Compound	Space group	Functional	Net moment [μB per atom]
Li2SrEuF6	R32	r²SCAN	0.7
NH2S2Cl3	P1	r²SCAN+D4	0.0